- Rh_3/Si(100)-(2×1) with each dimer capped by one NH2 and one H, all NH2 groups lying along one side of the row, lowest form found, including any reaction with the surface: r2SCAN+rVV10 (remark: this method missed its lab check; may include a change of the surface itself; an atom lies within the surface; it reacts with the surface, and a lower structure may well be missing) E_b = [n E_adatom/slab − E_cluster/slab − (n − 1) E_slab]/n 0.55 eV, formation energy per atom with respect to bulk metal 0.35 eV, E_b/n relative to isolated gas-phase atoms (positive = bound) 5.44 eV